Formula & Space group & Theory & Atomic volume [Å^3/atom] \\
\hline
ScAlCr$_{2}$S$_{6}$ & R3 & r2SCAN & 18.1 \\